Simulation summary

1. AlGaN2 (space group P3m1), neutral Al-on-Ga antisite (site 2 of 2), 32-atom cell, from the pure elements: optB88-vdW (remark: doubtful: it includes the strain energy of another functional's geometry) defect formation energy -2.23 eV
2. FeCo5 (space group P2/m, #10): EAM (force field) volume 11.2 Å³/atom
3. Ga3Al3AsP5 (space group Cm, #8): GFN1-xTB (tight binding) shear modulus (Hill average) 34.85 GPa, Young's modulus (Hill average) 88.29 GPa, highest zone-centre vibration of the computed cell 395.1 cm⁻¹, energy of mixing from GaAlAs2 and GaAlP2 in the P1 structure -12.92 meV/atom, Poisson's ratio (Hill average) 0.267, Vickers hardness (empirical estimate) 5.263 GPa
4. thorium digermanide, thin (001)-oriented layer, about 10 Å thick, with Sc for the outermost Th: PBEsol mean distance to the nearest neighbour 2.686 Å, height between the outermost atoms 8.111 Å, distance from a replaced site to the nearest atom of the rest of the film 2.808 Å
5. TiZr3SSe7 (space group P3m1, #156), neutral missing Zr atom (V_Zr) (site 2 of 3), 36-atom cell: r2SCAN density of states within about 0.4 eV of the Fermi level 0.367 states/eV per atom
6. AgAu (space group P4/mmm, #123): PET-OMAD-S (machine-learned potential) shear modulus (Hill average) 38.14 GPa, Young's modulus (Hill average) 104.5 GPa, energy of mixing from Ag and Au in the Fm-3m structure -57.90 meV/atom
7. ordered Hg0.2Mg0.8Te (space group I-4, #82), (100) face, 5.1 Å film: PBEsol ionization energy 5.60 eV
8. BiSbTe3, In substituting for Bi in a sheet, 1 in 4: r2SCAN (remark: doubtful: it includes the strain energy of another functional's geometry) substitution energy -0.19 eV